{"compound": "CrFePd8Au2", "space_group": "Fmmm", "method": "DFT (PBEsol)", "remark": "not the ground state", "energy relative to the composition-weighted average of FePd4Au and CrPd4Au in their Pmmm forms [meV per atom]": 12.23, "Poisson's ratio (Hill)": 0.369, "polycrystalline longitudinal elastic wave velocity v_l [km s⁻¹]": 4.494, "speed of sound (shear waves, polycrystal) [km s⁻¹]": 2.048, "Debye temperature from elastic constants [K]": 280.9}